Simulation summary

With RPBE, we obtain for an interfacial O vacancy in the SiO₂/Si(001) model 3 (5.7 Å into the amorphous SiO2 from interface 1, total charge 0, reaction: Si-Si + NH3 → Si-NH2 + H-Si) (remark: one path at one site in one model; an end point may not be fully relaxed; may include a change elsewhere in the stack; not checked against measurements) an energy change from the isolated neutral site and gaseous NH₃ to the final state of -0.18 eV.
Calculations on a normal Al-O bond in the near-interface region of Al₂O₃ on As-terminated In₀.₅Ga₀.₅As(001) (1.0 Å into the amorphous Al2O3 from interface 1, the upper As-terminated (001) face of In0.5Ga0.5As against Al2O3, total charge 0, reaction: Al-O + NH3 → Al-NH2 + H-O) with RPBE (remark: one path at one site in one model; the bonds that change differ from those named; an end point may not be fully relaxed; the products have a lower arrangement; not checked against measurements) yield an energy change from the isolated neutral site and gaseous NH₃ to the final state of 2.59 eV.